Task: estimate the r2SCAN result for orthorhombic intermetallic ScTiAg (Cmcm, No. 63).
Answer: ε2^inter(0.5 eV) 62, ε2^inter(0.75 eV) 43, ε2^inter(1 eV) 41, ε2^inter(1.25 eV) 33, ε2^inter(1.5 eV) 24 and ε2^inter(2 eV) 18